compound, symmetry, system, theory, calculated band gap [eV]
orthorhombic BeZnS₂(100) surface, Pmn2₁, d_slab = 10.8 Å, TASK, 4.40
tetragonal Ca₂MgAu, P4/mmm, -, sX-LDA, 0.00
Ti₂TaBi, -, "(110)-oriented film, around 12 angstroms thick, outermost bismuth swapped out for arsenic", HSE06, 0.00
Mn3Co4Ga, I4/mmm, "(100) surface, 4.0 Å film", HSE06, 0.00